Ru (0001), bare, reaction AlEt3 → AlEt2* + Et* (AlEt3 = triethylaluminium) at a full inhibitor layer of (dimethylamino)trimethylsilane (bound by SiMe3(NMe2) → SiC5H14N* + ½ H2; 1.9 per nm²), less one molecule per cell,, slab cell with a surface area of 1.57 nm² by rev-vdW-DF2//r²SCAN+rVV10 (remark: not checked against measurements) -> TS energy relative to separated reactants -1.95 eV, activation energy from the adsorbed state 0.07 eV